- AlH2[MeC(NMe)2] on the Cu(111) surface, Me-amd: N,N'-dimethylacetamidinate: rev-vdW-DF2 (remark: some starts fell apart, so it may be short-lived) largest Al-H bond length inside the adsorbate 1.75 Å